Task: estimate the rev-vdW-DF2 result for the band of the bend of OH bonded to Hf (one mode per cell) at the reacting site before the step O-H* + ZnEt2 → O-ZnEt* + C2H6 on hydroxylated (-111) surface of monoclinic HfO2 with 2.3 terminal OH/nm² and 2.3 bridging OH/nm² (lateral cell size 1.3 nm²) (remark: such values missed their lab check in r2SCAN+rVV10).
Answer: harmonic frequency 680 1/cm